Calculated properties

formula & symmetry & case & method & remark & energy of formation [eV] \\
\hline
NbW2S3Se3 & - & point defect v_Se^{×} (next to 3 W) in a sheet, 27-atom cell, μi = μi(pure element) & RPBE & doubtful: it includes the strain energy of another functional's geometry & 2.0 \\
B2NP & P3m1 & neutral B vacancy (3-fold site), 36-atom cell, from the pure elements & DFT-r2SCAN & doubtful & 0.5 \\